DFT results

compound, space group, system, functional, remark, surface energy [J/m²]
Ca2Sc2Sb2P(100), I4/mmm, thickness t = 7.2 Å, SG4, doubtful: it includes the strain energy of another functional's geometry, 0.76
Cs2IrCl4Br2(100), I4/mmm, thickness t = 11.1 Å, r²SCAN, -, 0.13
ordered Ge0.5Si0.5O2(001), P-421m, thickness t = 5.6 Å, r2SCAN+D3(BJ), doubtful: it includes the strain energy of another functional's geometry, 1.41
Ta2Co, I4/mcm, "(100) surface, 12.1 Å film", MACE-MPA-0 (machine-learned potential), -, 2.77
Ti5MoZn4(110), P4/mmm, thickness t = 8.9 Å, HSE, doubtful: it includes the strain energy of another functional's geometry, 2.09
AuTlS2(100), P4/mbm, thickness t = 7.4 Å, GGA-PBEsol, -, 0.15
La2Pd6B(0001), R-3m, thickness t = 15.4 Å, HSEsol, doubtful: it includes the strain energy of another functional's geometry, 1.02
CrAl4, I4/m, "(001) surface, 10.3 Å film", GGA-PBEsol, doubtful, 1.76
In2Ti2O7(110), C2/m, thickness t = 10.4 Å, r²SCAN, -, 1.09
RbAuBr4, P21/c, "(001) surface, 13.1 Å film", PET-MAD-S 1.6 (machine-learned potential), -, 0.11
Sc2AgGa(110), P4/mmm, thickness t = 9.3 Å, PET-OMAD-S (machine-learned potential), -, 1.20
Sr4Ag(010), Fdd2, thickness t = 11.3 Å, r²SCAN, doubtful: it includes the strain energy of another functional's geometry, 0.47
MnFe2PdNi2(110), P4/mmm, thickness t = 7.4 Å, GGA-PBEsol, -, 2.29
V3W2Mo3(010), Immm, thickness t = 4.4 Å, r²SCAN, -, 3.11
LuAuIn(10-10), P-62m, thickness t = 20.0 Å, GGA-PBEsol, -, 1.43
Ga3AlSeTe5(010), Cm, thickness t = 6.2 Å, GGA-PBEsol, -, 0.39
NaReO4, I41/a, "(001) surface, 5.8 Å film", r²SCAN, -, 0.23
Ca3Pd2Au7(100), C2/m, thickness t = 4.5 Å, MS0, doubtful: it includes the strain energy of another functional's geometry, 0.97
Ti4Co5Ag(110), P4/mmm, thickness t = 4.2 Å, HSE, doubtful: it includes the strain energy of another functional's geometry, 1.90
CaLaS2(110), P4/mmm, thickness t = 8.6 Å, optB88-vdW, doubtful: it includes the strain energy of another functional's geometry, 0.71
Mn5ZnGa2(100), I4/mmm, thickness t = 9.4 Å, MACE-MPA-0 (machine-learned potential), -, 1.62
MgPtAs, F-43m, "(110) surface, 6.4 Å film", r2SCAN+SOC, doubtful: it includes the strain energy of another functional's geometry, 1.01
Cs3IrF6(010), C2/m, thickness t = 12.8 Å, GGA-PBEsol, -, 0.25
Ti2WCu(110), P4/mmm, thickness t = 8.9 Å, GGA-PBEsol, -, 2.37
Ti2Au(001), I4/mmm, thickness t = 5.6 Å, r2SCAN+rVV10, doubtful: it includes the strain energy of another functional's geometry, 3.14
CrAu8Ag2, P-1, "(001) surface, 22.7 Å film", optPBE-vdW, not the ground state; doubtful: it includes the strain energy of another functional's geometry, 1.06
Fr2ScInCl6, Fm-3m, "(110) surface, 7.7 Å film", r²SCAN, -, 0.12
Ta5Mo3, C2/m, "(010) surface, 4.8 Å film", r²SCAN, -, 3.25
Cd5S3SeTe(010), Imm2, thickness t = 8.5 Å, r²SCAN, -, 0.36
Ag7Cu2(010), P-1, thickness t = 9.6 Å, r²SCAN, -, 1.17
RuRhAlSi(110), F-43m, thickness t = 10.4 Å, vdW-DF3-opt1, doubtful: it includes the strain energy of another functional's geometry, 1.77
Tl3In2I5(110), C2/m, thickness t = 9.2 Å, r²SCAN, -, 0.15